Computed values

Within VASP (HSE06 single points, Freysoldt), three-coordinate oxygen vacancy neighboring lanthanum in HfO2 at a relative chemical potential Δμ(O) of −4.5 eV (remark: Fermi level 2 eV below the conduction edge) is found to have a formation energy E_f of 2.72 eV.